{"formula": "F5Ni3O", "sg": "Amm2", "xc": "r²SCAN+U", "bulk modulus [GPa]": 123}
{"formula": "Al7Hf3Pd2", "sg": "R-3m", "xc": "r2SCAN meta-GGA", "bulk modulus [GPa]": 139}
{"formula": "Fe6GaIr", "sg": "R-3m", "xc": "r2SCAN meta-GGA", "bulk modulus [GPa]": 180}
{"formula": "Sc4Pt7Ga6", "sg": "Im-3m", "xc": "r2SCAN meta-GGA", "bulk modulus [GPa]": 160}
{"formula": "AgSO4", "sg": "I-4", "xc": "r2SCAN meta-GGA", "bulk modulus [GPa]": 30}
{"formula": "CuCoV4O12", "sg": "P1", "xc": "r²SCAN+U", "bulk modulus [GPa]": 69}
{"formula": "CInNa2O7P", "sg": "P2_1/m", "xc": "r2SCAN meta-GGA", "bulk modulus [GPa]": 46}
{"formula": "Hf6Zn7", "sg": "R-3m", "xc": "r2SCAN meta-GGA", "bulk modulus [GPa]": 118}